Task: estimate the r2SCAN result for Au7Sn5 (space group P-1).
Answer: formation energy per atom -0.04 eV atom⁻¹